formula; space group; method; magnetic moment [μB per atom]
Li2ICl; P-4m2, No. 115; r2SCAN; 0.00